Computed values

formula	space group	case	theory	result
chromium sesquioxide (Cr2O3)	R-3c	(01-12) facet	r2SCAN+U	specific surface energy 1.65 J/m²
Sr2La2O5	Cmce	O self-interstitial	r2SCAN, against HSE06's band edges	acceptor level position above Ev 2.18 eV; distance of the deepest charge transition level from the closer band edge 2.18 eV
GeSi2S6	I-42d	-	r2SCAN+rVV10	heat of formation -0.63 eV/atom
Cs3K	P63/mmc	-	r2SCAN+rVV10	net magnetic moment μ 0.00 μB per atom
In9SnTe6	I4/m	-	r2SCAN+rVV10	net magnetic moment μ 0.00 μB per atom
(11-3)-oriented Ca2TiWO6 surface	P21/c	-	r2SCAN+U+rVV10	ionization potential (IP) 4.50 eV
Ni4Ge3Si	P21/m	-	RPBE	DFT-RPBE adsorption energy E_ads of H -0.04 eV; RPBE-calculated adsorption energy E_ads for OH -0.22 eV; RPBE-calculated ΔE_ads(H) − ΔE_ads(OH) 0.18 eV
KCaNb2O6	Cmmm	-	r2SCAN+rVV10	net magnetic moment μ 0.00 μB per atom